First-principles data

BeNa2I3Br [Cm, No. 8]
functional: mTASK
directionally averaged hole effective mass (harmonic mean): 1.370 m_e

Cs4Au2PAs [Amm2]
functional: GGA-PBEsol
directionally averaged hole effective mass (harmonic mean): 0.733 m_e
Voigt–Reuss–Hill shear modulus: 6.17 GPa
modulus of elasticity (Hill average): 16.64 GPa
highest Γ-point phonon frequency of the simulation cell: 295.8 cm^-1
Poisson's ratio from the Hill-averaged bulk and shear moduli: 0.349
longitudinal sound velocity vl (polycrystalline): 2.062 km s⁻¹

MgHgGe2As3P [P1, No. 1]
functional: r²SCAN
directionally averaged hole effective mass (harmonic mean): 0.145 m_e

Li2TlAsBr6 [R-3, No. 148]
functional: r²SCAN
directionally averaged hole effective mass (harmonic mean): 0.616 m_e

MgHgS2 [R3m, No. 160]
functional: r²SCAN
directionally averaged hole effective mass (harmonic mean): 0.352 m_e

YWN3 [Pm]
functional: TASK
directionally averaged hole effective mass (harmonic mean): 0.528 m_e

Sr2RuGaO6 [Fm-3m, No. 225]
functional: r²SCAN
remark: not the ground state; doubtful
directionally averaged hole effective mass (harmonic mean): 1.812 m_e

MgInAlSe2S2 [C2, No. 5]
functional: GGA-PBEsol
remark: doubtful
directionally averaged hole effective mass (harmonic mean): 1.138 m_e

NaAuBaTe2 [P2/c, No. 13]
functional: r²SCAN
directionally averaged hole effective mass (harmonic mean): 0.598 m_e
highest Γ-point phonon frequency of the simulation cell: 192.8 cm^-1

Rb2AuH5 [I4mm, No. 107]
functional: MGGAC
remark: doubtful
directionally averaged hole effective mass (harmonic mean): 2.753 m_e

Al2BNP2 [Cm, No. 8]
functional: vdW-DF2
remark: doubtful
directionally averaged hole effective mass (harmonic mean): 0.460 m_e

K2SnHfTeSe3 [Pm, No. 6]
functional: mBJ
directionally averaged hole effective mass (harmonic mean): 0.372 m_e

PbYAgS2Se [Cmcm]
functional: AM05
remark: doubtful
directionally averaged hole effective mass (harmonic mean): 1.087 m_e

Cu2AlGaSTe3 [P1, No. 1]
functional: GGA-PBEsol
directionally averaged hole effective mass (harmonic mean): 0.238 m_e
Voigt–Reuss–Hill shear modulus: 27.90 GPa
modulus of elasticity (Hill average): 72.91 GPa
highest Γ-point phonon frequency of the simulation cell: 387.6 cm^-1
excess enthalpy over a mechanical mixture of C2 Cu2Al2STe3 and C2 Cu2Ga2STe3: 0.420 meV atom⁻¹
Poisson's ratio from the Hill-averaged bulk and shear moduli: 0.307

Cu2InGaO4 [C2/m]
functional: LDA
remark: doubtful
directionally averaged hole effective mass (harmonic mean): 2.374 m_e

CuAu-ordered GaAlN2 [P-4m2, No. 115], under 4 GPa pressure
functional: GGA-PBEsol
directionally averaged hole effective mass (harmonic mean): 0.535 m_e

K2Al2Se3Te [C2, No. 5]
functional: r²SCAN
directionally averaged hole effective mass (harmonic mean): 0.773 m_e

NaPbIrH6 [F-43m, No. 216]
functional: TASK
remark: doubtful
directionally averaged hole effective mass (harmonic mean): 2.141 m_e

Pb2Sn2S3Te [Amm2, No. 38]
functional: r2SCAN+rVV10
directionally averaged hole effective mass (harmonic mean): 0.115 m_e

LuSbO4 [C2/m]
functional: GGA-PBEsol
remark: doubtful
directionally averaged hole effective mass (harmonic mean): 5.066 m_e

InGaS2Te [Cc, No. 9]
functional: r2SCAN+D3(BJ)
remark: doubtful
directionally averaged hole effective mass (harmonic mean): 1.913 m_e

Cd2Be2S3Se [Pmm2, No. 25]
functional: mBJ
remark: doubtful
directionally averaged hole effective mass (harmonic mean): 0.856 m_e

Cs2Cd3Zr2S8 [P-1, No. 2]
functional: r2SCAN+rVV10
directionally averaged hole effective mass (harmonic mean): 1.465 m_e

CdHgZn2S4 [P3m1, No. 156]
functional: TM
directionally averaged hole effective mass (harmonic mean): 0.365 m_e